[PBEsol+D3(BJ)] Ga2AlP2Sb (I-4m2): hole effective mass (harmonic mean over directions) = 0.182 mₑ
[BLYP] GaVO4 (I-4) (remark: doubtful): hole effective mass (harmonic mean over directions) = 5.284 mₑ